DFT results

At the SCAN+rVV10 level, Hf6VSb2 (space group P-62m) shows a density of electronic states g(E) within roughly 0.2 eV on either side of the Fermi level of 0.757 states/eV per atom.